Computed values

Crystal & Symmetry & Case & Method & E$_{B}$ referred to the valence-band maximum (VBM) [eV] & XPS binding energy shift [eV] & Core-level binding energy shift due to initial-state effects [eV] & Final-state contribution to the core-level shift [eV] \\
\hline
γ-TeO2 & P212121 & Te 3d core level, reference: NiTe2, in space group 164 & DFT-r2SCAN & 574.87 & 2.25 & 0.26 & 1.99 \\